Simulation summary

According to PBE+D3(BJ), BiSb<sub>5</sub>Te<sub>9</sub> (space group Cm) (under biaxial strain of +1.2% in the (001) plane) has an energy relative to the unstrained cell of 1.916 meV/atom and a mean in-plane stress, positive in tension of 0.797 GPa.
At the rev-vdW-DF2 level, SnPbO<sub>2</sub> (space group P4mm) (+1% axial strain in the [110] direction) shows an energy relative to the unstrained cell of 0.725 meV/atom and a uniaxial stress, positive in tension of 1.346 GPa.
According to PET-OMAD-S (machine-learned potential), K2PdCl4 (space group P4/mmm) (+1.2% biaxial strain in the (100) plane) has an energy relative to the unstrained cell of 0.791 meV/atom and a mean in-plane stress, positive in tension of 0.354 GPa.
According to DFT-LDA, SnMoS4 (space group P-6m2) (+1.5% biaxial strain in the (0001) plane, other dimensions held) has an energy relative to the unstrained cell of 6.705 meV/atom and a mean in-plane stress, positive in tension of 3.674 GPa.
According to r²SCAN, palmierite-type Ba3Nb2O8 (space group R-3m) (+4.5% uniaxial strain along [1-100]) has an energy relative to the unstrained cell of 6.635 meV/atom and a uniaxial stress, positive in tension of 2.820 GPa.
According to PBE+D3, MgHgS2 (space group R3m) (-2.4% uniaxial strain along [11-20]) has an energy relative to the unstrained cell of 1.829 meV/atom and a uniaxial stress, positive in tension of -1.003 GPa.
At the MACE-MPA-0 (machine-learned potential) level, Ca2CoAg (space group P4/mmm) (+1% biaxial strain in the (001) plane) shows an energy relative to the unstrained cell of 0.821 meV/atom and a mean in-plane stress, positive in tension of 0.563 GPa.
According to DFT-LDA, TiAsCl (space group P3m1) (under biaxial strain of +1% in the (0001) plane) has an energy relative to the unstrained cell of 1.676 meV/atom and a mean in-plane stress, positive in tension of 1.350 GPa.
According to PET-OMAD-S+D3(BJ) (machine-learned potential), 24R-silicon carbide (+2.4% axial strain in the [1-100] direction) has an energy relative to the unstrained cell of 8.090 meV/atom and a uniaxial stress, positive in tension of 10.50 GPa.
At the PET-OMat-S (machine-learned potential) level, GaInP<sub>2</sub> (space group P3m1) ([11-20] axis strained by +3%, remaining dimensions unchanged) shows an energy relative to the unstrained cell of 7.236 meV/atom and a uniaxial stress, positive in tension of 3.185 GPa.
At the PET-OMat-S (machine-learned potential) level, InAl (space group P4/mmm) (+3% axial strain in the [001] direction) (remark: doubtful: it relaxed to a cell whose proportions differ from the given one's by over 8%) shows an energy relative to the unstrained cell of 1.412 meV/atom and a uniaxial stress, positive in tension of 0.733 GPa.
At the GGA-PBEsol level, AlScGaInO<sub>6</sub> (space group Cm) (+1.5% axial strain in the [010] direction) shows an energy relative to the unstrained cell of 1.784 meV/atom and a uniaxial stress, positive in tension of 3.702 GPa.
According to Stillinger-Weber (force field), mercury sulfide (space group P6<sub>3</sub>mc) ([11-20] axis strained by +2%, remaining dimensions unchanged) has an energy relative to the unstrained cell of 3.163 meV/atom and a uniaxial stress, positive in tension of 1.992 GPa.
At the MACE-MPA-0 (machine-learned potential) level, InScY<sub>2</sub>N<sub>4</sub> (space group I-4m2) (under biaxial strain of +4.5% in the (001) plane, other dimensions fixed) shows an energy relative to the unstrained cell of 54.30 meV/atom and a mean in-plane stress, positive in tension of 12.51 GPa.
According to Tersoff (force field), CSi<sub>2</sub> (space group P-3m1) ([11-20] axis strained by +1.5%, remaining dimensions unchanged) has an energy relative to the unstrained cell of 2.930 meV/atom and a uniaxial stress, positive in tension of 4.873 GPa.
According to PET-MAD-S 1.6 (machine-learned potential), MoW<sub>3</sub>GeSi<sub>7</sub> (space group Pmm2) (applied [001]–[010] shear of +2.25%) has an energy relative to the unstrained cell of 3.682 meV/atom and a shear stress of 3.926 GPa.
At the PET-OMat-S (machine-learned potential) level, NiPdCoRu (space group Pmmm) (under biaxial strain of +3% in the (001) plane, other dimensions fixed) shows an energy relative to the unstrained cell of 27.82 meV/atom and a mean in-plane stress, positive in tension of 10.74 GPa.
According to DFT-LDA, HfSiC<sub>2</sub> (space group Cm) (under biaxial strain of -3% in the (001) plane, other dimensions fixed) has an energy relative to the unstrained cell of 36.20 meV/atom and a mean in-plane stress, positive in tension of -17.63 GPa.
According to SevenNet-l3i5 (machine-learned potential), MnGe4Se2Te3 (space group I4mm) (-1% uniaxial strain along [001]) has an energy relative to the unstrained cell of 0.408 meV/atom and a uniaxial stress, positive in tension of -0.533 GPa.
At the PET-OMAD-S (machine-learned potential) level, 2H-SiGe ([11-20] axis strained by +2.4%, remaining dimensions unchanged) shows an energy relative to the unstrained cell of 5.022 meV/atom and a uniaxial stress, positive in tension of 3.127 GPa.
At the PET-OMAD-S (machine-learned potential) level, ZrCo<sub>2</sub>Si<sub>2</sub> (space group I4/mmm) (under biaxial strain of +3% in the (001) plane, other dimensions fixed) shows an energy relative to the unstrained cell of 28.92 meV/atom and a mean in-plane stress, positive in tension of 11.01 GPa.
According to PET-MAD-S 1.6 (machine-learned potential), MoSiC<sub>2</sub> (space group P3m1) (under biaxial strain of +3% in the (10-10) plane) has an energy relative to the unstrained cell of 26.07 meV/atom and a mean in-plane stress, positive in tension of 11.86 GPa.
According to PET-OMAD-S (machine-learned potential), Y<sub>2</sub>GeSiO<sub>7</sub> (space group C2/m) (-3% axial strain in the [100] direction) has an energy relative to the unstrained cell of 3.984 meV/atom and a uniaxial stress, positive in tension of -3.084 GPa.
At the PET-OMat-S (machine-learned potential) level, LuNaO<sub>2</sub> (space group I4<sub>1</sub>/amd) (under biaxial strain of +2.25% in the (001) plane) shows an energy relative to the unstrained cell of 9.734 meV/atom and a mean in-plane stress, positive in tension of 5.237 GPa.